First-principles data

hybrid DFT (HSE06) run on N vacancy near the interface of Si3N4 on the polar faces of GaN, 3.4 Å into amorphous Si3N4 from interface 1 (Ga face, (0001), of GaN), site bonded to 3 Si (remark: one site in one model; this method missed its lab check) finished: vertical trap level above E_V of GaN, charge state +1 → 0 = 3.79 eV, reorganization energy in the final charge state, q = +1 → 0 = 1.05 eV, vertical trap level above E_V of GaN, charge state 0 → +1 = 1.71 eV, reorganization energy in the final charge state, q = 0 → +1 = 1.03 eV, 1D configuration coordinate offset ΔQ, charge states +1/0 = 3.4 amu^½ Å